1. (100)-oriented TaRuRhGe surface [#119], film thickness 6.0 Å: BEEF-vdW electron work function 4.70 eV
2. Zr4AlAs [P4/mcc], (101) surface, 8.4 Å film: r²SCAN+SOC electron work function 3.53 eV
3. Sc3SiN, (100) thin film, slab thickness of about 9 Å, surface indexed in the ordered cell: optB88-vdW electron work function 2.46 eV
4. Y5InTe4, (001) thin film, slab thickness of about 9 Å, surface indexed in the ordered cell: DFT-HSE06 electron work function 3.13 eV
5. (100)-oriented BaSrMg2Bi4 surface [#107], film thickness 6.9 Å: SOGGA electron work function 3.84 eV
6. CaMgY2, (110) thin film, roughly 8 angstroms thick, using the ordered phase's crystallographic axes, outermost calcium atoms replaced by barium: DFT-r2SCAN electron work function 2.59 eV
7. Fe4Pt3Ni [P4/mmm], (110) surface, 5.6 Å film: DFT-HSE06 electron work function 4.75 eV
8. (100)-oriented Nb4Pt surface [#12], film thickness 6.6 Å: SOGGA electron work function 3.56 eV
9. (010)-oriented SrRh2Ga2 surface [#70], film thickness 7.8 Å: DFT-PBEsol electron work function 3.93 eV
10. NbTi2Mo2S10 [Cm], sheet, 2 layers: HSE03 electron work function 6.20 eV
11. Zr2TaSnSe8, Sn_Se^{×} (site 7 of 8) in a sheet, supercell size: 36 atoms: r²SCAN+SOC (remark: doubtful) electron work function 4.98 eV
12. (100)-oriented Pd2Au8Ag surface [#12], film thickness 14.0 Å: DFT-r2SCAN electron work function 4.85 eV
13. V2AgO6 [P-1], (100) surface, 6.9 Å film: DFT-PBEsol electron work function 6.57 eV
14. (110)-oriented Hf2NbGa surface [#123], film thickness 7.3 Å: HISS electron work function 4.53 eV
15. (11-20)-oriented CuInSn surface [#166], film thickness 8.9 Å: r²SCAN+SOC electron work function 4.32 eV
16. (11-20)-oriented Ru surface [#166], film thickness 5.4 Å: DFT-HSE06 electron work function 4.53 eV; vs expt.: Ru (P63/mmc): work function = 4.52 eV (mean of literature values, surface cleanliness less certain)
17. (110)-oriented IrNi3 surface [#123], film thickness 7.3 Å: DFT-HSE06 (remark: doubtful: the cells may be in different spin or electronic states, so their differences needn't come from the stated change) electron work function 4.63 eV
18. (10-10)-oriented Y2Ir3Ga surface [#194], film thickness 14.2 Å: DFT (LDA) electron work function 3.11 eV
19. (110)-oriented Hf3TiPd2 surface [#99], film thickness 9.1 Å: r²SCAN+SOC electron work function 3.94 eV
20. (101)-oriented CaCu4Zn2 surface [#139], film thickness 11.7 Å: DFT-HSE06 electron work function 4.29 eV
21. LaIr2Al2, (100) thin film, roughly 8 angstroms thick, using the ordered phase's crystallographic axes, outermost aluminum atoms replaced by cadmium: DFT-HSE06 electron work function 3.91 eV
22. RhPd [P-3m1], (10-11) surface, 9.1 Å film: TM electron work function 4.89 eV
23. (110)-oriented TaRu2In surface [#123], film thickness 9.0 Å: HLE16 electron work function 4.90 eV
24. Ti3GaC [C2/m], (110) surface, 8.9 Å film: DFT-r2SCAN electron work function 2.97 eV
25. (100)-oriented WAlO4 surface [#65], film thickness 9.5 Å: DFT-PBEsol electron work function 7.12 eV
26. (11-20)-oriented Ti4InSnC2 surface [#187], film thickness 6.2 Å: r²SCAN+SOC electron work function 3.62 eV
27. NbRhNi [Amm2], (100) surface, 9.6 Å film: DFT-PBEsol electron work function 4.52 eV
28. (10-10)-oriented Y4Ag2ZnAl surface [#166], film thickness 5.8 Å: DFT-r2SCAN electron work function 3.40 eV
29. (110)-oriented Hf4CN3 surface [#123], film thickness 11.3 Å: HSE12s electron work function 2.16 eV
30. Mg2Ir3Sb, (10-10) film, about 8 Å thick (on the ordered crystal's own axes): DFT-PBEsol electron work function 4.23 eV
31. (001)-oriented Sc6Ru5Ge surface [#71], film thickness 20.2 Å: DFT-HSE06 electron work function 4.01 eV
32. (10-10)-oriented MgIn2P2 surface [#194], film thickness 6.8 Å: DFT-r2SCAN electron work function 5.02 eV